Simulation summary

tetragonal Cd₁₅Sc [P4/mmm] | r2SCAN | density: 8.32 g/cm³ | energy above competing phases: 36 meV/atom | cohesive energy: 1.28 eV/atom | states at Fermi level: 0.40 per eV per atom